Calculated properties

With HSE06 hybrid DFT, we obtain for an O vacancy with 2 N in place of 2 O beside it near the interface of amorphous SiO2 on amorphous InGaZnO4 (model 2) (0.5 Å into the amorphous InGaZnO4 from interface 2) (remark: one site in one model; the glass itself may hold the carrier; involves a charge at which two N have bonded as N2 or its anion; a nearby site is lower; a lower state of another sort isn't counted; the defect moves or rebonds away from this site; includes a wider rearrangement of the stack; an unsure charge correction; this method missed its lab check) a transition level above valence band of amorphous InGaZnO4 (+3/0) of 1.99 eV.